DFT results

compound & symmetry & functional & result \\
\hline
Y$_4$FeB$_{14}$ (yttrium iron boride) & P4/mnc & r²SCAN & n(Y 4d) per atom summed over filled states 1.9; DOS-weighted average of E − E$_F$ over occupied Y 4d states -3.79 eV; n(Fe 3d) per atom summed over filled states 6.8; DOS-weighted average of E − E$_F$ over occupied Fe 3d states -2.03 eV; n(B 2p) per atom summed over filled states 2.5; DOS-weighted average of E − E$_F$ over occupied B 2p states -4.62 eV \\
Y$_4$Au$_5$In intermetallic & P4/mmm & r²SCAN & n(In 5p) per atom summed over filled states 2.2; DOS-weighted average of E − E$_F$ over occupied In 5p states -3.27 eV \\
TiMnRu$_2$ intermetallic & P4/mmm & r²SCAN & n(Ti 3d) per atom summed over filled states 2.8; DOS-weighted average of E − E$_F$ over occupied Ti 3d states -2.50 eV; n(Mn 3d) per atom summed over filled states 5.5; DOS-weighted average of E − E$_F$ over occupied Mn 3d states -2.75 eV; n(Ru 4d) per atom summed over filled states 7.5; DOS-weighted average of E − E$_F$ over occupied Ru 4d states -2.54 eV \\
KF·4H$_2$O & P2$_1$/c & r²SCAN+rVV10 & n(K 3p) per atom summed over filled states 6.0; occupied K 3p band center relative to the valence band maximum -9.74 eV; n(O 2p) per atom summed over filled states 5.1; occupied O 2p band center relative to the valence band maximum -2.37 eV; n(H 1s) per atom summed over filled states 0.4; occupied H 1s band center relative to the valence band maximum -5.66 eV \\
TlLaP$_2$S$_6$ & P2$_1$/c & r²SCAN+rVV10 & n(Tl 6s) per atom summed over filled states 2.0; occupied Tl 6s band center relative to the valence band maximum -3.39 eV; n(Tl 6p) per atom summed over filled states 0.9; n(La 5d) per atom summed over filled states 1.7; n(La 4f) per atom summed over filled states 0.2; occupied La 4f band center relative to the valence band maximum -1.41 eV \\
BaMnPF & P4/nmm & r²SCAN & n(Ba 5p) per atom summed over filled states 5.9; occupied Ba 5p band center relative to the valence band maximum -13.10 eV; n(Mn 3d) per atom summed over filled states 5.5; occupied Mn 3d band center relative to the valence band maximum -2.83 eV; n(P 3p) per atom summed over filled states 4.5; occupied P 3p band center relative to the valence band maximum -2.50 eV \\
Pd$_5$Zn$_2$In intermetallic & I4/mmm & r²SCAN & n(In 5p) per atom summed over filled states 2.0; DOS-weighted average of E − E$_F$ over occupied In 5p states -3.69 eV \\
PtIrO$_4$ (platinum iridium oxide) & Cmmm & r²SCAN & n(Pt 5d) per atom summed over filled states 7.6; DOS-weighted average of E − E$_F$ over occupied Pt 5d states -4.98 eV; n(Ir 5d) per atom summed over filled states 6.7; DOS-weighted average of E − E$_F$ over occupied Ir 5d states -4.01 eV; n(O 2p) per atom summed over filled states 4.9; DOS-weighted average of E − E$_F$ over occupied O 2p states -5.51 eV \\